DFT results

TiSi<sub>5</sub>C<sub>6</sub> (space group P3m1), In replacing Ti (InTi), 1 out of 4 by PBE => length of lattice vector a 3.131 Å, unit-cell edge length c 15.70 Å, average bond length at the dopant site (4 nearest neighbors) 2.172 Å, change in cell volume per atom 0.951 %
WMoTe4 (space group Cm), sheet, 1 layer by PBE+D3(BJ) => EA 3.59 eV
Ru<sub>7</sub>Ir<sub>3</sub> (space group P3m1) by PW91 => average DOS within approximately ±0.4 eV of the Fermi level 0.853 states/eV per atom
thortveitite-type In2Ge2O7 (space group C2/m), (110) surface, 15.7 Å film by r2SCAN => E<sub>vac</sub> − E<sub>VBM</sub> 7.71 eV